compound & symmetry & theory & volume [Å³/atom] \\
\hline
Ti$_2$Pt$_2$BeSi & #11 & r2SCAN+rVV10 & 13.9 \\